Computed values

Calculations on the reaction Ni(iPr-dad)2* → Ni(CH3CH(CH3)NCHCHNC(CH3)CH3)(iPr-dad)* + H* on Al/Ni-terminated NiAl(110) precovered with 4.9 C2H5 per nm² (1.64 nm² cell, iPr-dad: 1,4-diisopropyl-1,4-diazabutadiene) with harmonic transition-state theory on rev-vdW-DF2 (remark: this method missed its lab check on clean surfaces' barriers; the barrier may be too high, as the path starts above the reactants' lowest state; may be too fast, as any rise to the separated fragments isn't counted) yield a 200 °C forward rate constant, log10(k/s⁻¹) of -2.1, a 300 °C forward rate constant, log10(k/s⁻¹) of 0.5, a 400 °C forward rate constant, log10(k/s⁻¹) of 2.4 and a log10(reaction probability per collision from the gas) at 300 °C, site blocking by the layer ignored of -12.6.
With rev-vdW-DF2//r2SCAN+rVV10, we obtain for Ge(111), with one H on each top Ge atom, after replacing 7.2 H per nm² by Cl (1.25 nm² cell) (remark: r2SCAN+rVV10 missed its lab check on level shifts) a change in the vacuum level from the unmodified surface, with potentials aligned deep in the slab of 1.60 eV.
With PBE0-D3(BJ)/SMD//B3LYP-D4 with no outer waters, we obtain for the aqueous conversion of [Ce(C6H15NO3)(H2O)5]³⁺ (capped square antiprismatic, doublet, ligand bound by 3 alcohol OH and 1 amine N, protonated at coordinated alcohol O ×3) to [Ce(C6H15NO3)(H2O)6]³⁺ (bicapped square antiprismatic, doublet, ligand bound by 3 alcohol OH and 1 amine N, protonated at coordinated alcohol O ×3) (balanced by liquid water; ligand, in any protonation state: triethanolamine) (remark: not checked against measurements) a ΔG° at 25 °C of 20.2 kJ/mol.
With rev-vdW-DF2, we obtain for CHCHCHCH adsorbed on the Al-terminated Ni₂Al₃(101̄1) surface a minimum adsorbate–surface C–Al distance of 2.01 Å, a d_max(C-H) within the adsorbate of 1.11 Å and a maximum C–C bond distance in the adsorbate of 1.45 Å.
Calculations on an O atom (bonded to 1 In and 3 Ga; to 1 In and 2 Ga without the defect; 2.80 Å from the defect) at an O vacancy holding one H (charge -1; as H on metal; the missing O was bonded to 1 In and 2 Ga; nearest metals Ga at 1.6 Å, In at 1.7 Å, Ga at 2.1 Å, Ga at 3.2 Å and Ga at 3.8 Å) in amorphous In-Ga mixed oxide with a molar In-to-Ga ratio of 1:2 with HSE06 on r2SCAN geometries (remark: such values missed their lab check; a learned potential made the glass; metals trap two of the electrons, and in HSE06 such forms are almost never as stable as charge +1) yield a ¹⁷O quadrupole coupling C_Q (eQV_zz/h) of 3.01 MHz.
Calculations on Ga on Al's site next to La on Al's site in α-Al2O3 in R-3c (charge +2, spin 1, about C1 symmetry, nucleus: Al with 6 O at 1.78 to 2.24 Å, 6.63 Å from the atom with the most spin) with r2SCAN on HSE06 geometries yield a ²⁷Al quadrupolar coupling constant of -7.49 MHz and a Voronoi atomic spin population ρ of -0.004 electrons.
With rev-vdW-DF2, we obtain for N migration toward the interior of Ti₅Si₃ at its Si/Ti-terminated (0001) facet (N coverage 10.4 nm⁻² (5 per cell), least strongly bound atom, lowest-energy subsurface site at depth ≤ 2.15 Å → lowest-energy site at depth 2.15–4.3 Å, others stay on the surface) (remark: not checked against measurements; metastable, as a structure with one of the layer's atoms under the surface lies lower; a lower minimum on the outer side makes the barrier from there higher; not the effective barrier, as the route passes a lower minimum that would trap the atom) an energy of the saddle point relative to the starting site, without zero-point energy of 2.03 eV.
With r2SCAN+rVV10, we obtain for MoO2Cl2 adsorbed on bare WC(0001), ending in W (coverage 1.14 per nm², intact) (remark: partly dissociated, with a bond stretched by over 18%; at best metastable, as a reacted form is lower in r2SCAN+rVV10) a shortest Mo-W bond length between adsorbate and surface of 2.69 Å, a shortest Cl-W bond length between adsorbate and surface of 2.55 Å, a shortest O-W bond length between adsorbate and surface of 2.00 Å, a maximum adsorption-induced Mo–O bond length change of 0.394 Å and a maximum adsorption-induced Mo–Cl bond length change of 0.123 Å.
Calculations on an interstitial Co atom in Si (charge 0, spin 1/2, about D3d symmetry, nucleus: Si with 4 Si at 2.36 Å, 5.88 Å from the atom with the most spin, mean of 2 alike) with r2SCAN on HSE06 geometries (remark: not HSE06's ground state; the isotropic part lacks core polarization) yield an isotropic hyperfine interaction with the ²⁹Si nucleus of -1.33 MHz and a b(²⁹Si) (A∥ = a + 2b) of -0.26 MHz.
Calculations on the band of the antisymmetric Hf-O stretch of OH bonded to two Hf (mixed with the bend of OH bonded to two Hf; symmetric Hf-O stretch of OH bonded to two Hf; 2 modes per cell) at the reacting site after the step O-H* + O-HfCl3* → (O)2HfCl2* + HCl (earlier: HfCl4 binds at O-H and loses Cl as HCl) on amorphous HfO₂ surface carrying 6.7 × 10¹⁴ OH/cm² (cell covering 1.2 square nanometres) with r2SCAN+rVV10 (remark: such values missed their lab check in r2SCAN+rVV10; one small patch, and a learned potential made the glass; the product may have lower forms; less sure, as it couples to atoms that were held) yield an intensity-weighted mean harmonic frequency of 517 cm-1.
With RPBE ΔSCF on r2SCAN+rVV10 geometries, we obtain for a surface Ta atom (bonded to H and 10 Ta, and to Si of the adsorbate; 0.1 Å above the adsorbate-free surface's top heavy atom; one of 2 alike) beside the adsorbed product of the step SiH2Cl2 → SiH2Cl* + Cl* on clean Ta(110) (adsorbed at an areal density of 0.81/nm²) (remark: its lab check passed, but had no case like this; the product may have lower forms) a Ta 4f7/2 core-level binding energy relative to EF (calibrated against one experimental peak) of 21.82 eV and a Ta 4f7/2 CLS relative to the substrate component of 0.26 eV.
With HISS + transition-state theory with r2SCAN prefactors, we obtain for H interstitial in 4:1:1 (In:Ga:Sn) amorphous In-Ga-Sn oxide (number of atoms: 155, sample index: 5) (remark: a learned potential made the glass; the activation energy is too high, to judge by measurements on In-Ga-Zn oxides) an activation energy of diffusion for the defect in the +1 charge state, 100–400 °C of 1.41 eV and a log10 of the diffusion pre-exponential factor D0 in cm²/s, charge state +1, 100 to 400 °C of -1.4.